Crystal, System, Theory, Remark, ω_harm (intensity-weighted mean) [cm⁻¹]
alpha-cristobalite SiO2 (101) surface carrying 4.9 × 10¹⁴ single silanols/cm², "band of the bend of OH bonded to Hf and Si (mixed with the Si-O stretch of OH bonded to Si; bend of OH bonded to Si; the higher in wavenumber of 2 such; 2 modes per cell) at the reacting site before the step Hf-O-H* + ZrCl4 → Hf-O-ZrCl3* + HCl (earlier: HfCl4 binds at O-H and loses Cl as HCl, then H2O replaces the grafted group's Cl with OH, releasing HCl (three times)), 1.6 nm² per periodic cell", DFT-PBEsol, such values missed their lab check in r2SCAN+rVV10, 973